| crystal | symmetry | theory | width of hyperbolic range [eV] | mean interband ε2 from 800 to 2500 nm |
|---|---|---|---|---|
| MgPt2 | I4_1/amd, #141 | r2SCAN | 0.00 | 53 |
| ScZrRh6 | P63/mmc | r2SCAN | 0.00 | 68 |